In2TeSe in R3m, 2D slab, 2 monolayers / PBE+D4 (remark: doubtful) / IP: 5.06 eV
InGaSe2 in P6_3mc, 2D slab, 1 monolayer / HSE06@PBE (remark: doubtful) / IP: 6.49 eV
rocksalt CaS(1 1 0) surface, slab thickness = 10.0 Å / HSE03 / IP: 4.77 eV
low quartz (SiO2), (0001) facet, slab thickness = 7.4 Å / HSE03 / IP: 9.50 eV [measured: SiO2 (amorphous): ionisation energy = 9.4 eV]